First-principles data

Li6TeO6 [R-3] by HSE06 -> computed lowest direct bandgap 5.24 eV, computed band gap including spin-orbit coupling 5.05 eV
LiCaAs [Pnma], (210) surface by r2SCAN+rVV10 -> ionization energy 4.29 eV